Computed values

ScYMg [P4/nmm, no. 129] | DFT (r2SCAN) | formation energy -0.01 eV per atom
Zr3Ti3NbN7 [Cm], O substituting for N (site 1 of 7), 1 in 21 | r2SCAN+rVV10 | substitution energy -1.70 eV
Zn$_4$Ag$_8$La [C2/m, no. 12], neutral silver self-interstitial, 26-atom host supercell, chemical potentials taken from the elemental phases | hybrid DFT (HSE06) (remark: doubtful: it includes the strain energy of another functional's geometry) | formation energy 2.26 eV
ordered In$_{0.5}$Al$_{0.5}$As$_{0.5}$Sb$_{0.5}$ [P3m1, no. 156], tin incorporated on the indium sublattice (next to 1 As and 3 Sb), 1/8 substitution | DFT-PBEsol | calculated gap between filled and empty levels 0.000 eV
Hf2CN4 [P-3m1], (11-20) surface, 7.0 Å film | DFT-PBEsol | ionization energy 5.05 eV
Co$_3$Mo(100) surface [Pmmn, no. 59], 6.0 Å thick film | DFT (r2SCAN) (remark: doubtful) | work function 4.78 eV
Y2RhSi2 [C2/m] | PET-MAD-S 1.6 (machine-learned potential) | volume 19.7 Å³ per atom
A15 SnNb$_3$ [Pm-3n, no. 223], cobalt incorporated on the tin sublattice, 1/8 substitution | r2SCAN+rVV10 | substitution energy 1.63 eV